First-principles data

Q: What does DFT (PBEsol) give for Cd1 Mg1 Se3 Zn1 (Cm, No. 8) (remark: doubtful)?
A: The mean electronic relative permittivity is 6.445 and the long-wavelength refractive index (mean over directions) is 2.539.